Simulation summary

niobium telluride NbTe₃ [Cmcm, #63]; r2SCAN+rVV10; theoretical band gap including spin-orbit coupling: 0.00 eV
CuI [P-3m1]; r2SCAN+rVV10; per-axis rms displacement of Cu atoms from equilibrium at 298 K: 0.167 Å; per-axis rms displacement of I atoms from equilibrium at 298 K: 0.135 Å
rubidium sodium manganese fluoride Rb₂NaMnF₆ [I4/mmm, #139]; r2SCAN+U; r.m.s. amplitude of thermal vibration of F along the c-axis at T = 298 K: 0.124 Å; rms thermal displacement of F atoms normal to the c axis at 298 K: 0.127 Å
lithium barium arsenide LiBaAs [P-6m2, #187], p-type transport; HSE06 + spin-orbit coupling; Seebeck coefficient (1e+18 cm⁻³ doping, 600 K): 548 μV/K; Seebeck coefficient (1e+19 cm⁻³ doping, 600 K): 353 μV/K; Seebeck coefficient (1e+20 cm⁻³ doping, 600 K): 181 μV/K; Seebeck coefficient (1e+21 cm⁻³ doping, 600 K): 74 μV/K